Calculated properties

Compound  Symmetry  Case  Functional  Remark  Result
rutile tin dioxide  P4$_{2}$/mnm  (001) slab, 4.9 Å thick film  GGA-PBE  -  mean distance to the nearest neighbour 1.991 Å; distance between the film's outermost nuclei 3.454 Å; shortest distance between two atoms 1.975 Å
strontium chloride  -  (010) surface slab, roughly 13 Å in thickness, outermost Cl sites occupied by F  GGA-PBEsol  -  calculated band gap 5.01 eV
Ti$_{3}$Pd$_{5}$  P4/mmm  magnesium replacing titanium (next to 10 Pd and 4 Ti), 1 of 12 replaced  GGA-PBEsol  -  density of states within about 0.4 eV of the Fermi level 0.783 states/eV per atom
nickel germanide  -  (001) surface slab, ~9 Å thick  GGA-PBEsol  -  calculated band gap 0.00 eV
NbRu3Al2  Cmmm  (010) surface, 12.7 Å film  PET-OMat-S (machine-learned potential)  -  surface energy 2.10 J/m2
Al$_{4}$Se$_{3}$S  R3m  gallium replacing aluminum (site 1 of 4), 1 of 16 replaced  PBE+D3(BJ)  -  lattice constant a 3.691 Å; mean distance from the doped site to its 4 nearest neighbours 2.493 Å; change in volume per atom 0.044 %
MoRuNi  C2/m  -  r²SCAN  -  volume 13.3 Å³/atom
BaSrF$_{4}$  P4/mmm  -  LDA  doubtful: it includes the strain energy of another functional's geometry  energy of mixing from BaF2 and SrF2 in the Fm-3m structure 15.41 meV/atom